When the (101) surface of TiNb4Mo5 in P4/mmm (12.5 Å film) is calculated with HSE06, the density of states within about 0.2 eV of the Fermi level is 0.656 states/eV per atom.

When the (010) surface of Au3GaSn in P21/m (4.2 Å film) is calculated with HSE06, the density of states within about 0.2 eV of the Fermi level is 0.317 states/eV per atom.

When the (100) intermetallic YNbSn surface in #129 (thickness t = 8.3 Å) is calculated with HSE06 (remark: doubtful), the density of states within about 0.2 eV of the Fermi level is 0.447 states/eV per atom.

We ran PBEsol on the (11-20) intermetallic Co2AuCuSn4 surface in #164 (thickness t = 10.1 Å) and found that its density of states within about 0.2 eV of the Fermi level is 0.705 states/eV per atom.

When the (101) intermetallic TiNb2 surface in #139 (thickness t = 12.4 Å) is calculated with optB88-vdW, the density of states within about 0.2 eV of the Fermi level is 1.206 states/eV per atom.

When a (110) slab of intermetallic Pd8ZnIn2 (thickness ≈ 12 Å, indices referred to the ordered cell, Cd substituted for the outermost In) is calculated with PBEsol, the density of states within about 0.2 eV of the Fermi level is 0.512 states/eV per atom.

When the (010) intermetallic La2CuSn6 surface in #38 (thickness t = 8.9 Å) is calculated with HISS, the density of states within about 0.2 eV of the Fermi level is 0.368 states/eV per atom.

We ran HISS on intermetallic CrCo3 in #221 and found that its density of states within about 0.2 eV of the Fermi level is 0.402 states/eV per atom, its spin polarisation near the Fermi level is 45.91 % and its largest spin moment on one atom is 2.025 μB.